Calculated properties

DFT (PBE) predicts that the (010) facet of hafnium zirconium titanium nitride HfZrTiN3 in Imm2, no. 44 (d_slab = 4.4 Å) (remark: doubtful: it includes the strain energy of another functional's geometry) has a specific surface energy of 1.43 J m-2. PBE+D3 predicts that the (100) facet of ordered Cd0.2Zn0.8S0.2Se0.8 in Imm2, no. 44 (d_slab = 8.2 Å) (remark: doubtful: it includes the strain energy of another functional's geometry) has a specific surface energy of 0.58 J m-2.